{"compound": "metal-insulator-metal stack (amorphous SiO2, TaN(001) electrodes, O excess of 4.0 atoms/nm²)", "system": "model's only Ta atom bonded to five N and two Ta in the electrode in a stack", "method": "PBEsol on r²SCAN geometries", "remark": "atoms' shifts narrowly missed their lab check; one small model of the interface", "Ta 4f ΔBE (initial state, ref. mean line inside the electrode) [eV]": -0.17}
{"compound": "an isolated pair of neutral F and Cd atoms", "system": "lowest electronic state found, relative to the separate atoms", "method": "scalar-relativistic CCSD(T)", "remark": "not checked against measurements", "interaction potential at an internuclear distance of 1.8 Å [eV]": -2.032}
{"compound": "NH2N adsorbed on the Ru (10-15) facet", "method": "optB88-vdW//rev-vdW-DF2", "remark": "the same calculation in rev-vdW-DF2 missed its lab check", "E_form using NH3 gas and H2 gas as references [eV]": 0.47}
{"compound": "single F-for-O substitution in an amorphous oxide with cation composition In:Ga:Zn = 3:1:2", "system": "oxygen position formerly bound to one gallium (1.90 Å) and two indium atoms (2.04, 2.20 Å)", "method": "HISS", "remark": "a learned potential made the glass; not checked against measurements; one site in one model", "Ec − ε(+/-) [eV]": -0.71}
{"compound": "a-InGaZnO (In:Ga:Zn = 10:1:1)", "system": "Zn atom (bonded to 5 O; 2.27 Å from the defect) at an O vacancy holding two H (charge 0; as two H on metals; the missing O was bonded to 3 In and 1 Zn; nearest metals In at 2.1 Å, In at 2.2 Å, Zn at 2.3 Å, In at 3.1 Å and In at 3.2 Å)", "method": "LAK on r²SCAN geometries", "remark": "such values missed their lab check; a learned potential made the glass", "C_Q (e²qQ/h) of ⁶⁷Zn [MHz]": 20.8}
{"compound": "a-InGaZnO4", "system": "Ga atom (bonded to 6 O; 2.75 Å from the defect) at interstitial H (charge -1; as H on metal; nearest metals In at 1.8 Å, In at 1.8 Å, Ga at 2.7 Å, Ga at 3.1 Å and In at 3.2 Å)", "method": "r2SCAN", "remark": "such values missed their lab check; a learned potential made the glass; usually not the lowest form at this charge", "⁷¹Ga quadrupole coupling C_Q (eQV_zz/h) [MHz]": 12.5, "asymmetry parameter η of the electric field gradient tensor": 0.74}
{"compound": "Ag", "space_group": "Fm-3m", "system": "jump of one solute Fe atom into a neighboring Ag vacancy, 2.9 Å jump with fractional vector 0, 0.5, 0.5", "method": "RPBE + a wind-force scattering model", "remark": "the same calculation in r2SCAN missed its lab check; rough, as its electronic state may switch along the path; the functionals differ widely", "wind effective charge–resistivity product K for current along the hop direction (negative if the atom is pushed with the electrons) [μΩ-cm]": -233}
{"compound": "GaN(10-10), with one NH2 on each top Ga and one H on each top N", "system": "surface N atom (bonded to 4 Ga; 2.7 Å below the surface's top heavy atom; one of 6 alike)", "method": "HSE06 ΔSCF on r²SCAN+rVV10 geometries", "remark": "its lab check passed, but had no case like this", "N 1s core-electron binding energy (CEBE) relative to vacuum after calibration to a single measured line [eV]": 401.24, "N 1s binding energy shift relative to the substrate peak [eV]": 0.06}
{"compound": "reaction N2H4* + Br* → NH2NH* + HBr* on the Mo(111) surface", "method": "rev-vdW-DF2", "N–H distance in the transition state, breaking bond [Å]": 2.13, "H-Br bond length in the transition state (forming bond) [Å]": 1.47, "abs(ν_imag) at the TS, rigid slab [cm^-1]": 423, "Q_ads^TS (Bader, net) [e]": -0.58, "zero-point energy correction to the forward activation energy [eV]": -0.18}
{"compound": "2H-WS2", "space_group": "P63/mmc", "system": "La on W's site", "method": "r²SCAN+rVV10", "remark": "this charge state isn't settled", "lanthanum Bader net charge at a total defect charge of 0 [e]": 1.56, "lanthanum Bader net charge at a total defect charge of -1 [e]": 1.53}
{"compound": "densified a-SiO2", "system": "one triplet O2 molecule, at the limiting constriction of one model cell, a ring with 7 Si and 7 O, centered 1.87 Å from the closest atom of the gas-free glass, tightest contact O–O at 2.36 Å", "method": "r²SCAN+rVV10", "remark": "the glass is a bond-switching model; the search can miss sites where the gas takes an electron or reacts", "hop distance over the barrier [Å]": 5.4, "max. net displacement of a matrix atom in the diffusion jump [Å]": 0.3, "activation energy for that single hop out of the shallower well (coarser computational settings) [eV]": 1.14, "diffusion barrier of that individual hop from its more stable site, with coarser settings [eV]": 1.70}
{"compound": "a-Al2O3 with an OH site density of 7.2 sites/nm²", "system": "reaction O-[C3H9Si]* + Hf(NMe2)4 → O-Hf(NMe2)3* + [C3H9Si]NMe2 (Hf(NMe2)4 = tetrakis(dimethylamido)hafnium) at a full inhibitor layer of (dimethylamino)trimethylsilane (bound by SiMe3(NMe2) + H* → SiC3H9* + C2H7N; 2.7 per nm²), less one molecule per cell,, cell footprint 1.11 nm², gas pressure set to 10 Pa", "method": "transition-state theory on optB88-vdW//r²SCAN+rVV10", "remark": "not checked against measurements; one patch of a glass that a learned potential made; the slab has a lower form; with estimated vibrations", "log10(k/s⁻¹) from the adsorbed state at 250 °C": -4.0}
{"compound": "the reaction Al(CH3CH(CH2)CH3)3* → Al(CH3CH(CH2)CH3)2* + CH3CH(CH2)CH3* on Al-terminated θ-CuAl2(001) precovered with 2.7 CH3CH(CH2)CH3 per nm²", "system": "1.83 nm² cell", "method": "optB88-vdW//rev-vdW-DF2", "remark": "the same calculation in rev-vdW-DF2 missed its lab check on clean surfaces' barriers; the layer rearranges into a higher form than its reference, and a lower one may exist; the search may have missed a lower arrangement of the layer; no saddle, as the path falls straight to the products", "E_max(proposed path) − E(gas-phase reactant) [eV]": -1.35}
{"compound": "monoclinic HfO2", "system": "B substitutional on Hf, charge +1, spin 1, about C1 symmetry, nucleus: O with 3 Hf at 2.07 to 2.12 Å, 2.85 Å from the atom with the most spin", "method": "HSE06", "remark": "a lower, rearranged state exists", "a_iso(¹⁷O) [MHz]": -5.16, "A_dip(¹⁷O) (A∥ = A_iso + 2A_dip) [MHz]": -3.13, "¹⁷O quadrupolar coupling constant CQ [MHz]": 1.39, "ηQ": 0.55, "Voronoi atomic spin population ρ [electrons]": 0.041, "s-orbital spin population in the atom's PAW sphere [electrons]": 0.002}
{"compound": "vapor-phase elimination of atomic I from SbI3 to give SbI2", "method": "B2GP-PLYP-D3(BJ)//ωB97X-D3(BJ)", "remark": "not checked against measurements", "energy required to break the bond at T = 0 K [eV]": 2.08}
{"compound": "BaTiO3 perovskite with 2 Ta on Ti sites and 1 barium vacancy per 8 f.u.", "system": "minimum-energy configuration among those examined, no residual stress, sp. gr. Cm", "method": "PBEsol", "remark": "not checked against measurements", "minimum Γ-point optical phonon wavenumber (39-atom cell, without LO/TO splitting) [cm^-1]": 76, "highest optical phonon frequency at q = 0 (39-atom cell, no non-analytical correction) [cm^-1]": 826}